Calculated properties

SmScSi (I4/mmm)
functional: r²SCAN
resistivity times mean free path along worst axis: 64.7 ×10⁻¹⁶ Ω m²
spin polarisation of current: 64 %

SrAgIn₂ (R3m)
functional: r²SCAN
field gradient Vzz (Sr): -2.43 ×10²¹ V/m²
field gradient's asymmetry (Sr): 0.00
quadrupole coupling size (Sr): 17.9 MHz
highest NQR line (Sr): 2.99 MHz
field gradient Vzz (Ag): 8.37 ×10²¹ V/m²
field gradient's asymmetry (Ag): 0.00

Mg30ZnVO32 (P4/mmm)
functional: r²SCAN+U
quadrupole coupling size (V): 0.080 MHz
highest NQR line (V): 0.017 MHz

C₁₄H₁₃N₂O₆V (P1̄)
functional: r²SCAN+rVV10
energy above hull: 282 meV/atom
cohesive energy: 5.10 eV/atom
density: 1.74 g/cm³

CsK2Np3S8 (Pc)
functional: r²SCAN+rVV10
nearest neighbours (Np–S): 2.58 Å
nearest neighbours (K–S): 3.04 Å
nearest neighbours (Cs–S): 3.20 Å

Ti6O2N (Pnnm)
functional: r²SCAN
unscreened plasma energy of free electrons: 2.38 eV
least unscreened plasma energy over polarisations: 1.94 eV
lowest plasmon: 9.66 eV
sunlight absorbed by an opaque piece: 47 %
daylight through a 10 nm film: 23 %
width of hyperbolic range: 0.00 eV

K₃HgNi₂F₉ (P3̄m1)
functional: r²SCAN+U
electrons per atom (filled shells, K 3p): 6.0
band centre from the valence band top (filled shells, K 3p): -11.05 eV
electrons per atom (filled shells, Hg 5d): 9.9
band centre from the valence band top (filled shells, Hg 5d): -4.09 eV
electrons per atom (filled shells, Ni 3d): 8.1
band centre from the valence band top (filled shells, Ni 3d): -1.59 eV

MgPd₂Al₃ (P6/mmm)
functional: r²SCAN
plasma frequency: 4.15 eV
rms Fermi velocity: 6.37 ×10⁵ m/s
resistivity times mean free path: 20.3 ×10⁻¹⁶ Ω m²
lowest plasma frequency: 3.29 eV
highest plasma frequency: 5.48 eV
resistivity times mean free path along best axis: 13.4 ×10⁻¹⁶ Ω m²

Cs2KSmCl6 (Fm-3m)
functional: r²SCAN+rVV10
electrons per atom (filled shells, Cs 5p): 6.0
band centre from the valence band top (filled shells, Cs 5p): -6.08 eV
electrons per atom (filled shells, K 3p): 6.0
band centre from the valence band top (filled shells, K 3p): -10.51 eV
electrons per atom (filled shells, Sm 5d): 1.7
electrons per atom (filled shells, Cl 3p): 5.6

LaYNi₂Si₄ (Amm2)
functional: r²SCAN
formation energy: -0.8 eV per atom

TaP₂O₇ (Pa3̄)
functional: r²SCAN
nearest neighbours (P–O): 1.51 Å
nearest neighbours (Ta–O): 2.02 Å

GaUBr6 (C2/m)
functional: r²SCAN+rVV10
field gradient Vzz (Ga): 1.40 ×10²¹ V/m²
field gradient's asymmetry (Ga): 0.79
quadrupole coupling size (Ga): 5.78 MHz
highest NQR line (Ga): 3.18 MHz

CuMgO₂ (I4₁/amd)
functional: r²SCAN
gap slope with pressure: 0.8 meV/GPa
calculated gap slope with log volume: -0.11 eV
calculated least direct gap slope with log volume: -0.61 eV
log moment slope with log volume: 0.07
hydrostatic bulk modulus: 139 GPa

Ta₂CrMn₈Al (Cm)
functional: r²SCAN
remark: metallic, and in good metals electrons carry most of the heat
bulk over shear modulus: 0.96
longitudinal sound speed: 4.79 km/s
transverse sound speed: 3.16 km/s
mean sound speed: 3.46 km/s
Debye temperature: 428 K
minimum lattice thermal conductivity: 1.1 W/(m K)

RbNaNpF₆ (P3̄1c)
functional: r²SCAN+U
nearest neighbours (Np–F): 2.17 Å
nearest neighbours (Na–F): 2.31 Å
nearest neighbours (Rb–F): 2.84 Å

Tb₄IrIn (F4̄3m)
functional: r²SCAN
absorption of a small sphere in water (400 to 700 nm): 14 μm²/μm³
absorption of a small sphere in water (700 to 1350 nm): 5.9 μm²/μm³